rVV10 run on In2SSc2Se5 in Cm finished: B0 = 37 GPa
HSE06 hybrid DFT run on AuCl5Fr2 in P4/mmm (remark: doubtful: it relaxed to a cell whose proportions differ from the given one's by over 8%) finished: B0 = 9 GPa
DFT (PBEsol) run on Ag2HfLiNaS4 in P-42m finished: B0 = 32 GPa
r2SCAN meta-GGA run on Co3Pt2 in R-3m finished: B0 = 234 GPa
r2SCAN meta-GGA run on CaGe6Pt2Sr in Amm2 finished: B0 = 91 GPa
DFT-LDA run on AgN2P in I-42d finished: B0 = 217 GPa
DFT (PBEsol) run on CsKLiP in R3m finished: B0 = 6 GPa
PET-OMat-S (machine-learned potential) run on CGaV2 in R-3m finished: B0 = 146 GPa
MACE-MPA-0 (machine-learned potential) run on Pt3Zn5 in Cmmm finished: B0 = 140 GPa
HSE06 hybrid DFT run on VMo2N3 in R32 finished: B0 = 394 GPa
PET-OMat-S (machine-learned potential) run on AgInSr in C2/m finished: B0 = 38 GPa
DFT (PBEsol) run on LaAlGe in I41md finished: B0 = 79 GPa